DFT results

Pt(NH3)4Cl2·4NH3 in P2_1/c by r²SCAN+rVV10 → electron density of states mass 0.54 m_e, effective density of conduction states at 300 K 1e+19 per cm³, distance to the next conduction band 0.27 eV, hole density of states mass 21 m_e, effective density of valence states at 300 K 2.5e+21 per cm³, distance to the next valence band 0.00 eV
Na2Ba4Tc2O11 in Amm2 by r²SCAN → electron density of states mass 2.2 m_e, effective density of conduction states at 300 K 8.4e+19 per cm³, distance to the next conduction band of its spin 0.05 eV, distance to the conduction bottom of the other spin 0.36 eV, hole mass 4.8 m_e, hole density of states mass 3.6 m_e
BaIn2As2 (barium indium arsenide) in P2/m by r²SCAN+rVV10 → electron density of states mass 0.13 m_e, effective density of conduction states at 300 K 1.2e+18 per cm³, distance to the next conduction band 0.23 eV, hole mass 0.35 m_e, hole density of states mass 0.46 m_e, effective density of valence states at 300 K 7.9e+18 per cm³
BaAu2Te2 in I41/amd by r²SCAN+rVV10 → electron density of states mass 0.63 m_e, effective density of conduction states at 300 K 1.2e+19 per cm³, distance to the next conduction band 0.00 eV, hole mass 0.52 m_e, hole density of states mass 0.88 m_e, effective density of valence states at 300 K 2.1e+19 per cm³
Cu2MoSe4 (copper molybdenum selenide) in I-42m by r²SCAN+rVV10 → electron density of states mass 2.1 m_e, effective density of conduction states at 300 K 7.5e+19 per cm³, distance to the next conduction band 0.00 eV, hole mass 0.95 m_e, hole density of states mass 1.5 m_e, effective density of valence states at 300 K 4.7e+19 per cm³
Cs2CoF4 (cesium cobalt fluoride) in I4/mmm by r²SCAN+U → electron density of states mass 27 m_e, effective density of conduction states at 300 K 3.4e+21 per cm³, distance to the next conduction band of its spin 0.82 eV, hole mass 26 m_e, hole density of states mass 14 m_e, effective density of valence states at 300 K 1.3e+21 per cm³
Pb3O4 (lead tetroxide) in Pbam by r²SCAN → electron density of states mass 0.96 m_e, effective density of conduction states at 300 K 2.4e+19 per cm³, distance to the next conduction band 0.00 eV, hole mass 0.58 m_e, hole density of states mass 0.58 m_e, effective density of valence states at 300 K 1.1e+19 per cm³
Y3BiO6 (yttrium bismuth oxide) in R-3 by r²SCAN → electron density of states mass 10 m_e, effective density of conduction states at 300 K 7.9e+20 per cm³, distance to the next conduction band 0.22 eV, hole mass 2.5 m_e, hole density of states mass 6.0 m_e, effective density of valence states at 300 K 3.7e+20 per cm³
Cs2SbCl4F2 in P-1 by r²SCAN+rVV10 → electron density of states mass 9.4 m_e, effective density of conduction states at 300 K 7.3e+20 per cm³, distance to the next conduction band of its spin 3.26 eV, hole mass 5.9 m_e, hole density of states mass 9.8 m_e, effective density of valence states at 300 K 7.7e+20 per cm³
K3ErCl6 in P21/c by r²SCAN+rVV10 → electron density of states mass 1.4 m_e, effective density of conduction states at 300 K 4e+19 per cm³, distance to the next conduction band 0.06 eV, hole mass 9.2 m_e, hole density of states mass 8.4 m_e, effective density of valence states at 300 K 6.1e+20 per cm³
Ba2UOsO8 (barium uranium osmium oxide) in P-1 by r²SCAN → electron density of states mass 5.2 m_e, effective density of conduction states at 300 K 2.9e+20 per cm³, distance to the next conduction band 0.05 eV, hole mass 13 m_e, hole density of states mass 13 m_e, effective density of valence states at 300 K 1.2e+21 per cm³
Ag2MgCl6 (silver magnesium chloride) in P2_1/c by r²SCAN+rVV10 → electron density of states mass 6.2 m_e, effective density of conduction states at 300 K 3.8e+20 per cm³, distance to the next conduction band of its spin 0.00 eV, hole mass 4.3 m_e, hole density of states mass 7.4 m_e, effective density of valence states at 300 K 5e+20 per cm³
CsAlPH in P6_3mc by r²SCAN → electron density of states mass 1.1 m_e, effective density of conduction states at 300 K 2.9e+19 per cm³, distance to the next conduction band 0.36 eV, hole mass 1.2 m_e, hole density of states mass 1.8 m_e, effective density of valence states at 300 K 6.1e+19 per cm³
NaNp2F7 (sodium neptunium fluoride) in C2/m by r²SCAN → electron density of states mass 17 m_e, effective density of conduction states at 300 K 1.8e+21 per cm³, distance to the next conduction band of its spin 0.13 eV, hole density of states mass 22 m_e, effective density of valence states at 300 K 2.6e+21 per cm³, distance to the next valence band of its spin 0.10 eV
Fe3Sb4O6F6 in R3m by r²SCAN+U → electron density of states mass 0.94 m_e, effective density of conduction states at 300 K 2.3e+19 per cm³, distance to the next conduction band of its spin 0.00 eV, hole mass 23 m_e, hole density of states mass 19 m_e, effective density of valence states at 300 K 2e+21 per cm³
C12H15ClN2OS in P-1 by r²SCAN+rVV10 → electron density of states mass 11 m_e, effective density of conduction states at 300 K 9.5e+20 per cm³, distance to the next conduction band 0.00 eV, hole mass 24 m_e, hole density of states mass 15 m_e, effective density of valence states at 300 K 1.4e+21 per cm³